Crystal, Symmetry, Case, Functional, Remark, Mean electron effective mass [electron masses]
GaAl2BN4, Imm2, -, r2SCAN meta-GGA, -, 0.31
XeC2O4F2, C2/m, "-4.5% biaxial strain in the (100) plane, other dimensions held", HSE06+D3(BJ), -, 2.03
Ga2Al5P7, R3m, +2% uniaxial strain along [11-20], DFT (PBEsol), -, 0.35
RbInI4O12, "C2, monoclinic", (001) in-plane biaxial strain of +0.5%, DFT (PBEsol), -, 1.70
C15H7Cl2N4O2, "P21/c, monoclinic", -, OFR2, -, 1.06
Cu3TaS3Te, "R3m, rhombohedral", -, HSE06 hybrid DFT, -, 1.10
ZnMn2SnO6, "R3, rhombohedral", FM ordering, r2SCAN+rVV10, -, 0.76
Cs3NbO8, I-42m, -, r2SCAN meta-GGA, -, 2.06
Sr3HfTiO7, "I4mm, tetragonal", -, DFT (PBEsol), -, 0.65
PbZnTe2, P3m1, -, DFT-LDA, -, 0.45
CClN, "I4mm, tetragonal", -, r2SCAN+D3(BJ), doubtful, 1.25
Sc3AsS3, Cm, -, r2SCAN meta-GGA, doubtful, 2.95
pre-perovskite PbTiO3, -, at a pressure of 15 GPa, DFT (PBEsol), -, 0.97
As3N5, "C2/c, monoclinic", at a pressure of 20 GPa, vdW-DF3-opt1, -, 0.31
CsInAs, "C2/m, monoclinic", -, HSE06 hybrid DFT, -, 0.35
NaScAg2Cl6, R3, at 6 GPa, r2SCAN meta-GGA, doubtful, 2.70
C6H8Tl2O4, "P-1, triclinic", -, rVV10, -, 0.86
C5H9Br4Hg2NO2, "P1, triclinic", -, rVV10, doubtful: the cell isn't fully relaxed, 0.73
CaCd2S3, C2/m, on the lattice of CaMg2S3, DFT-LDA, -, 0.42
Ag2ZnGa2S5, Cm, on the lattice of Ag2ZnIn2S5, r2SCAN meta-GGA, -, 0.16
C6H18Cr2N12, "R-3, rhombohedral", at a pressure of 2 GPa, HSE06 hybrid DFT, -, 2.51
Pb5CdSeTe5, P3m1, on the lattice of Pb5ZnSeTe5, HSE06 hybrid DFT, -, 0.19
monoclinic benzene (C6H6), -, -, LMBJ, -, 1.89
Cd4PbS5, "R3m, rhombohedral", -, WC, -, 0.23